Simulation summary

Al1 C1 Ti3 in #166 | r2SCAN+rVV10 | density of electronic states g(E) within roughly 0.4 eV on either side of the Fermi level 0.649 states/eV per atom
FeCo3Ga2 in P4/mmm | PET-OMat-S (machine-learned potential) | E_f -0.20 eV atom⁻¹
P2 Sb1 Ti5 in #140, chlorine-on-phosphorus substitution (Cl_P), x_Cl = 12.5% | PBEsol | density of electronic states g(E) within roughly 0.4 eV on either side of the Fermi level 0.603 states/eV per atom
B2 C1 U1 in #166, phosphorus-on-carbon substitution (P_C), substituted fraction x = 1/6 | BEEF-vdW (remark: doubtful: it includes the strain energy of another functional's geometry) | ΔE_sub 1.82 eV
Ca1 Co1 F4 in #88 | MACE-MPA-0 (machine-learned potential) | volume per atom 13.4 Å³/atom
stannite Cu2CdSnSe4 in I-42m, Sc substituting for Sn, 1 in 4 | LDA (remark: doubtful: it includes the strain energy of another functional's geometry) | ΔE_sub -2.26 eV
Mg14ZrNi in P-6m2 | optB88-vdW | density of electronic states g(E) within roughly 0.4 eV on either side of the Fermi level 0.496 states/eV per atom
Cu2 La2 O5 in #55, arsenic-on-copper substitution (As_Cu), substituted fraction x = 1/8 | LDA | density of electronic states g(E) within roughly 0.4 eV on either side of the Fermi level 0.207 states/eV per atom
As1 Ir1 Sb1 in #14, (001)-oriented surface, thickness t = 5.9 Å | PBEsol | theoretical electronic band gap 0.00 eV; vs expt.: bulk As1 Ir1 Sb1 (phase not stated): band gap 0.4 eV (ceramic, thermal gap, approximate, from data up to 800 K, resistivity vs temperature)
purple gold (AuAl2), cadmium-on-gold substitution (Cd_Au), substituted fraction x = 1/8 | SOGGA11 | ΔE_sub 2.40 eV
ordered Hf1.5Ti1.5CN2 in #99 | HSE06 | density of electronic states g(E) within roughly 0.4 eV on either side of the Fermi level 0.227 states/eV per atom
Cu3 Pt1 in #139, (100)-oriented surface, thickness t = 7.4 Å | rev-vdW-DF2 (remark: doubtful: it includes the strain energy of another functional's geometry) | surface formation energy 1.97 J m-2
PdNiF6 in R-3, (11-20) surface, 12.3 Å film | r2SCAN | largest local spin magnetic moment μ_spin 1.705 μB
Ag2 Ba1 Ga1 Sn1 in #129, (100)-oriented surface, thickness t = 4.7 Å | vdW-DF3-opt2 (remark: doubtful: it includes the strain energy of another functional's geometry) | surface formation energy 0.75 J m-2
Ge2 Si3 Sn1 in #119 | LDA | bulk modulus 78 GPa
Ag1 Pd2 Sn1 in #123, gold-on-palladium substitution (Au_Pd), substituted fraction x = 1/16 | SCAN+rVV10 (remark: doubtful: it includes the strain energy of another functional's geometry) | ΔE_sub 0.59 eV
N4 Ru1 Ti1 Zr2 in #11, (100)-oriented surface, thickness t = 10.2 Å | PBEsol | surface formation energy 2.39 J m-2
Co1 Fe1 Mn2 in #139 | PBEsol (remark: doubtful: the cells may be in different spin or electronic states, so their differences needn't come from the stated change) | density of electronic states g(E) within roughly 0.4 eV on either side of the Fermi level 1.259 states/eV per atom | spin polarisation near the Fermi level 22.23 % | largest local spin magnetic moment μ_spin 1.142 μB
Ca6As3O2 in Fmmm, Sb substituting for As (8-fold site), 1 in 9 | HSE06 (remark: doubtful: it includes the strain energy of another functional's geometry) | ΔE_sub 0.72 eV
Hf1 Pt1 S6 Zr1 in #156, neutral sulfur vacancy (V_S) (site 6 of 6), 36-atom supercell, referenced to the pure elements | HSE06+D3(BJ) (remark: doubtful: it includes the strain energy of another functional's geometry) | ΔE_f 4.52 eV
KTbS2 in R-3m, Sr substituting for Tb, 1 in 7 | PBEsol | lattice constant a 4.037 Å | unit cell dimension c 21.69 Å | average nearest-neighbor distance at the 6-coordinate dopant site 2.919 Å | change in cell volume per atom 1.067 %
Mo1 Si1 Ti1 in #62 | PBEsol | density of electronic states g(E) within roughly 0.4 eV on either side of the Fermi level 0.527 states/eV per atom | Voigt–Reuss–Hill shear modulus 105.5 GPa | Hill-averaged Young's modulus 268.7 GPa | Hill-averaged Poisson ratio 0.273 | v_L (polycrystal) 7.270 km s⁻¹ | transverse acoustic velocity v_T in polycrystalline form 4.060 km s⁻¹
Ir4 Ni1 in #166, (10-11)-oriented surface, thickness t = 9.3 Å | r2SCAN | nearest-neighbor distance averaged over all atoms 2.560 Å | film thickness (nucleus to nucleus) 8.407 Å | shortest interatomic distance 2.513 Å
Bi1 S3 Sc1 in #11, antimony-on-sulfur substitution (Sb_S) (next to 3 Bi), substituted fraction x = 1/24 | MACE-MPA-0 (machine-learned potential) | ΔE_sub 1.21 eV